First-principles data

amorphous InGaO_x (In/Ga = 3/1), O atom (bonded to 4 In; 2.93 Å from the defect) at an O vacancy holding one H (charge +1; as H on metal; the missing O was bonded to 4 In; nearest metals In at 2.2 Å, In at 2.3 Å, In at 2.3 Å, In at 2.4 Å and In at 3.6 Å) by r2SCAN meta-GGA (remark: such values missed their lab check; a learned potential made the glass) → ¹⁷O quadrupole coupling C_Q (eQV_zz/h) -3.24 MHz, EFG asymmetry parameter η 0.30
HfN (space group Fm-3m), interstitial Ar (Ar_i) diffusion, at rest Ar takes a site of N and pushes that atom out, under 1 bar of Ar, as if the solution stayed dilute and no compound formed by r2SCAN + harmonic transition-state theory (remark: not checked against measurements; the small cell strains the interstitial, raising its energy; the small cell strains the saddle, raising its energy; one saddle of the network is mostly a move of host atoms, with an assumed prefactor) → base-10 logarithm of the permeability in atoms per meter per second at 100 °C -200.7, base-10 logarithm of the permeability in atoms per meter per second at 400 °C -104.3, base-10 logarithm of the permeability in atoms per meter per second at 800 °C -59.6
monoclinic Ga2O3, complex formed by Ca replacing Ga and a vacancy on the Ga sublattice (Ca_Ga–V_Ga), on the Ga site with 4 O neighbours at a mean 1.84 Å and the Ga site with 6 O neighbours at a mean 2.00 Å, net spin 0 μB at charge -2 and 1 μB at charge -3, in a metastable form at charge -2 by HISS (remark: one charge is never the lowest (negative U); may be a broken-symmetry spin state; the pair isn't bound at some charges; an unsure charge correction; the host also self-traps holes; from an extrapolated curve; such barriers missed their lab check, and real ones can be far lower) → hole capture barrier Eb (classical, CCD, initial charge state q = -3) 0.16 eV
Mo3Si (space group Pm-3n), interstitial Co (Co_i) diffusion by RPBE on r2SCAN geometries (remark: not checked against measurements) → activation energy for migration in three dimensions 0.73 eV, solution energy at the highest saddle point, relative to bulk Co 5.02 eV